Simulation summary

The reaction [C4H9S]* + Ru(acac)3 → acac* + [C4H9S]Ru(acac)2 (Ru(acac)3 = tris(acetylacetonato)ruthenium) at a full inhibitor layer of butanethiol (bound by BuSH → C4H9S* + ½ H2; 5.7 per nm²) on bare Ru(0001) (1.57 nm² cell, gas at 10 Pa) was studied in transition-state theory on optB88-vdW//r²SCAN+rVV10 (remark: not checked against measurements; a surface atom is drawn up, over an unknown barrier; an inhibitor lifts off the surface, over an unknown barrier; from a constrained structure, not a true saddle; includes a rearrangement of the surface; its electronic state is in doubt; the final products' energy is unknown; the top may be a constrained point on the way into the layer; with estimated vibrations), where its log10 of the net rate per site in s⁻¹ at 150 °C, ignoring competing reactions equals -78.5, its log10 of the net rate per site in s⁻¹ at 250 °C, ignoring competing reactions equals -64.9 and its log10 of the net rate per site in s⁻¹ at 350 °C, ignoring competing reactions equals -55.6.

Within transition-state theory on optB88-vdW//r²SCAN+rVV10, the reaction MoCl5 → MoCl4* + Cl* at a full inhibitor layer of CF3C2H4SH (bound by CF3C2H4SH → C3H4SF3* + ½ H2; 5.6 per nm²) on bare TiN(100) (1.78 nm² cell, gas at 10 Pa) (remark: not checked against measurements; from a constrained structure, not a true saddle; the final products' energy is unknown; the top may be a constrained point on the way into the layer; with estimated vibrations) is found to have a log10 of the net rate per site in s⁻¹ at 250 °C, ignoring competing reactions of -47.7, a log10 of the net rate per site in s⁻¹ at 400 °C, ignoring competing reactions of -37.5 and a log10 of the net rate per site in s⁻¹ at 550 °C, ignoring competing reactions of -31.0.

The reaction [C4H9S]* + SiH(NMe2)3 → NMe2* + [C4H9S]SiH(NMe2)2 (SiH(NMe2)3 = tris(dimethylamino)silane) at a full inhibitor layer of butanethiol (bound by BuSH → C4H9S* + ½ H2; 6.1 per nm²), less one molecule per cell, on clean (110) surface of tungsten (A = 1.48 nm², P = 10 Pa) was studied in transition-state theory on rev-vdW-DF2//r²SCAN+rVV10 (remark: not checked against measurements; from a constrained structure, not a true saddle; the final products' energy is unknown; the reference layer relaxed to a lower form; with estimated vibrations), where its log10 of the net rate per site in s⁻¹ at 150 °C, ignoring competing reactions equals -54.9, its log10 of the net rate per site in s⁻¹ at 250 °C, ignoring competing reactions equals -45.2 and its log10 of the net rate per site in s⁻¹ at 350 °C, ignoring competing reactions equals -38.6.

Within transition-state theory on rev-vdW-DF2//r²SCAN+rVV10, the reaction O-H* + Y(MeCp)3 → O-Y(MeCp)2* + MeCpH (Y(MeCp)3 = tris(methylcyclopentadienyl)yttrium) at a full inhibitor layer of aniline (bound by aniline + OH* → C6H6N* + H2O; 4.2 per nm²) on amorphous HfO2 with 6.7 OH per nm² (1.19 nm² cell, gas at 10 Pa) (remark: not checked against measurements; a surface atom is drawn up, over an unknown barrier; from a constrained structure, not a true saddle; one patch of a glass that a learned potential made; the final products' energy is unknown; with estimated vibrations) is found to have a log10 of the net rate per site in s⁻¹ at 150 °C, ignoring competing reactions of -32.8, a log10 of the net rate per site in s⁻¹ at 250 °C, ignoring competing reactions of -27.2 and a log10 of the net rate per site in s⁻¹ at 350 °C, ignoring competing reactions of -23.3.

Within transition-state theory on optB88-vdW//r²SCAN+rVV10, the reaction RuCp2 → Ru(C5H5)* + C5H5* (opening one of the surface's Si-O bonds; RuCp2 = bis(cyclopentadienyl)ruthenium) on dried a-SiO$_2$ with strained, exposed Si sites and 1.4 free OH/nm² (A = 1.45 nm², P = 10 Pa) (remark: r2SCAN+rVV10 missed its lab check on sticking probabilities; an unconfirmed saddle; one patch of a glass that a learned potential made; the product can fall back, so it assumes a further step that takes 1 s; the slab has a lower form; with estimated vibrations) is found to have a log10 of the net rate per site in s⁻¹ at 150 °C, ignoring competing reactions of -10.1, a log10 of the net rate per site in s⁻¹ at 250 °C, ignoring competing reactions of -10.5, a log10 of the net rate per site in s⁻¹ at 350 °C, ignoring competing reactions of -10.7 and a log10 of the net rate per site in s⁻¹ at 450 °C, ignoring competing reactions of -10.8.

Within transition-state theory on rev-vdW-DF2//r²SCAN+rVV10, the reaction C5H7N2* + H2 → IMe + H* at a full inhibitor layer of 1,3-dimethylimidazol-2-ylidene (bound by IMe → C5H7N2* + ½ H2; 3.4 per nm²) on bare Cu(111) (1.48 nm² cell, gas at 10 Pa) (remark: r2SCAN+rVV10 missed its lab check on layers' densities and losses; a higher saddle may lie on the way; the loss may only thin the layer) is found to have a log10 of the net rate per site in s⁻¹ at 150 °C, ignoring competing reactions of -7.1, a log10 of the net rate per site in s⁻¹ at 250 °C, ignoring competing reactions of -5.1, a log10 of the net rate per site in s⁻¹ at 350 °C, ignoring competing reactions of -3.8 and a log10 of the net rate per site in s⁻¹ at 450 °C, ignoring competing reactions of -2.8.